DFT results

formula & space group & method & remark & atomic volume [Å3/atom] \\
\hline
Pt2Cu3Ni3 & Fmmm & HSEsol & doubtful & 12.4 \\
CuPdSb2 & P-3m1 & DFT-LDA & - & 19.1 \\